Calculations on an interstitial O2 molecule in amorphous In-Ga-Zn oxide (In:Ga:Zn = 2:1:2) (at a site beside a void where it rests at charge 0 as a triplet O2 molecule, with O bonded to no metal, and O bonded to Zn at 2.32 Å) with HISS (remark: a learned potential made the glass; not checked against measurements, and a related check on crystals missed; one site in one model; includes a lasting rearrangement of the glass) yield a transition level below conduction band (0/-1) of 1.04 eV and a transition level below conduction band (-1/-2) of 1.01 eV.

With HISS, we obtain for F_O in amorphous In-Ga-Zn-O (In:Ga:Zn = 1:3:6) (on a fourfold-coordinated O site with Zn neighbors at 1.93, 1.98, 2.00 and 2.11 Å in the defect-free host) (remark: a learned potential made the glass; not checked against measurements; one site in one model) a transition level below conduction band (+1/-1) of -0.35 eV.